Computed values

According to sX-LDA, stannite-type CdCu$_{2}$SiTe$_{4}$ (-3% axial strain along [100] at fixed cross-section) has a calculated min. direct gap of 1.341 eV.
According to r2SCANh+SOC, monoclinic Se$_{3}$Sr (space group Pc) has a calculated min. direct gap of 1.400 eV.
According to LMBJ, wurtzite-derived N$_{3}$PZn$_{2}$ (+2% axial strain along [100] at fixed cross-section) has a calculated min. direct gap of 4.486 eV.
At the DD-RSH-CAM level, orthorhombic B$_{2}$CaS$_{4}$ (space group Cccm) shows a calculated min. direct gap of 3.916 eV.
According to r2SCAN+D3(BJ), monoclinic Al$_{3}$Hg$_{3}$O$_{2}$SSb$_{3}$ (space group Cm) has a calculated min. direct gap of 0.583 eV.
At the GW (G0W0 from r2SCAN) level, Sn4SiS4Se6 (space group P3m1) shows a calculated min. direct gap of 1.487 eV.
At the r2SCAN+D3(BJ)-ATM level, TiSi3C4 (space group Pmm2) (+1% biaxial strain in the (001) plane, other dimensions held) shows a calculated min. direct gap of 1.801 eV.
At the PBEsol level, rhombohedral ordered AlAs$_{0.2}$Sb$_{0.8}$ (space group R3m) (under 0.5 GPa pressure) shows a calculated min. direct gap of 0.412 eV.